Simulation summary

| Formula | Case | Functional | Remark | ΔE$_B$(O 1s, initial state) with respect to the pristine-film O average [eV] | ΔE$_B$(O 1s, initial state) with respect to the same site in the defect-free cell [eV] |
|---|---|---|---|---|---|
| amorphous In-Ga-Zn oxide (In:Ga:Zn = 1:1:2) | O atom (bonded to 1 In and 3 Zn; 3.30 Å from the defect) at an O vacancy holding one H (charge -1; as H on metal; the missing O was bonded to 1 In, 1 Ga and 2 Zn; nearest metals In at 1.7 Å, Zn at 2.1 Å, Zn at 2.2 Å, Ga at 2.6 Å and Ga at 3.5 Å) | DFT-r2SCAN | not checked against measurements; a learned potential made the glass; metals trap two of the electrons, and in HSE06 such forms are almost never as stable as charge +1; without the cell's charged background, about 0.2 eV higher per unit of positive charge; with the core hole its sign may differ | 0.23 | 0.08 |
| a-In-Zn-O (cation ratio In:Zn = 1:2) | O atom (bonded to 1 In and 3 Zn; 3.75 Å from the defect) at interstitial H (charge +1; as a hydroxyl; nearest metals Zn at 2.4 Å, Zn at 2.4 Å, Zn at 2.5 Å, Zn at 2.6 Å and In at 2.6 Å) | DFT-r2SCAN | not checked against measurements; a learned potential made the glass; without the cell's charged background, about 0.2 eV higher per unit of positive charge; with the core hole its sign may differ | -0.10 | 0.06 |
| amorphous In-Ga-Zn-O (In:Ga:Zn = 1:3:2) | O atom (bonded to 2 In, 1 Ga and 1 Zn; 2.67 Å from the defect) at an O vacancy holding one H (charge -1; as H on metal; the missing O was bonded to 2 In, 1 Ga and 1 Zn; nearest metals Ga at 2.1 Å, In at 2.2 Å, Zn at 2.2 Å, In at 2.4 Å and Zn at 3.2 Å) | DFT-r2SCAN | not checked against measurements; a learned potential made the glass; it may ionize in a larger cell; metals trap two of the electrons, and in HSE06 such forms are almost never as stable as charge +1; without the cell's charged background, about 0.2 eV higher per unit of positive charge; with the core hole its sign may differ | -0.18 | 0.05 |
| a-In-Ga-O (cation ratio In:Ga = 3:1) | O atom (bonded to 3 In and 1 Ga; 3.33 Å from the defect) at an O vacancy holding one H (charge -1; as H on metal; the missing O was bonded to 4 In; nearest metals In at 2.0 Å, In at 2.3 Å, In at 2.3 Å, In at 2.3 Å and In at 3.6 Å) | DFT-r2SCAN | not checked against measurements; a learned potential made the glass; it may ionize in a larger cell; metals trap two of the electrons, and in HSE06 such forms are almost never as stable as charge +1; without the cell's charged background, about 0.2 eV higher per unit of positive charge; with the core hole its sign may differ | 0.16 | -0.07 |
| non-crystalline Ga$_2$O$_3$ | O atom (bonded to 3 Ga; 3.43 Å from the defect) (the higher in shift of 2 such) at interstitial H (charge -1; as H on metal; nearest metals Ga at 1.7 Å, Ga at 1.8 Å, Ga at 2.6 Å, Ga at 2.9 Å and Ga at 3.2 Å) | DFT-r2SCAN | not checked against measurements; a learned potential made the glass; usually not the lowest form at this charge; without the cell's charged background, about 0.2 eV higher per unit of positive charge; with the core hole its sign may differ | 0.27 | -0.02 |
| amorphous In-Ga-Zn-O (In:Ga:Zn = 3:1:1) | O atom (bonded to 4 In; 3.41 Å from the defect) at an O vacancy (charge +2; the missing O was bonded to 2 In and 1 Ga; nearest metals Ga at 1.8 Å, In at 2.0 Å, In at 2.5 Å, In at 3.4 Å and Zn at 3.5 Å) | DFT-r2SCAN | not checked against measurements; a learned potential made the glass; includes a lasting rearrangement of the glass; without the cell's charged background, about 0.2 eV higher per unit of positive charge; with the core hole its sign may differ | 0.89 | 0.19 |
| amorphous In-Zn oxide (In:Zn = 5:1) | O atom (bonded to 4 In; 2.96 Å from the defect) at interstitial H (charge -1; as H on metal; nearest metals In at 1.9 Å, In at 2.0 Å, In at 2.9 Å, In at 3.1 Å and In at 3.3 Å) | DFT-r2SCAN | not checked against measurements; a learned potential made the glass; usually not the lowest form at this charge; includes a lasting rearrangement of the glass; without the cell's charged background, about 0.2 eV higher per unit of positive charge; with the core hole its sign may differ | 0.21 | 0.19 |
| amorphous In-Ga-Zn-O (In:Ga:Zn = 2:1:1) | O atom (neighbours In at 2.07 Å (which has 7 O), In at 2.11 Å (5 O), In at 2.11 Å (5 O); 2.39 Å from the defect) at an O vacancy holding one H (charge -1; as H on metal; the missing O was bonded to 1 In, 2 Ga and 1 Zn; nearest metals Ga at 1.6 Å, Ga at 1.6 Å, Zn at 2.1 Å, In at 2.1 Å and In at 3.7 Å) | DFT-r2SCAN | not checked against measurements; a learned potential made the glass; it may ionize in a larger cell; metals trap two of the electrons, and in HSE06 such forms are almost never as stable as charge +1; without the cell's charged background, about 0.2 eV higher per unit of positive charge; with the core hole its sign may differ | -0.25 | -0.51 |